A surface Ru atom (bonded to 9 Ru, and to N of the adsorbate; 0.1 Å above the adsorbate-free surface's top heavy atom; one of 2 alike) beside intact adsorbed Ti(NMe2)4 on bare Ru(0001) slab (adsorption density 0.99 nm⁻²) was studied in r²SCAN+rVV10, where its shortest Ru–Ru bond length equals 2.65 Å, its maximum Ru–Ru bond length equals 2.85 Å and its Ru–N bond length to the adsorbate equals 2.17 Å.